* bare Cu(110) surface, surface Cu atom (bonded to 11 Cu, and to Al of the adsorbate; 1.1 Å below the adsorbate-free surface's top heavy atom) beside the adsorbed product of the step AlMe3 → AlMe2* + Me*, coverage = 0.93/nm2: PBEsol ΔSCF on r2SCAN+rVV10 geometries (remark: its lab check passed, but had no case like this; the product may have lower forms) Cu 2p3/2 BE (vs. E_F, one-point calibration to experiment) 932.97 eV, copper 2p3/2 core-electron binding energy shift (ΔCEBE) from the same level in the substrate 0.16 eV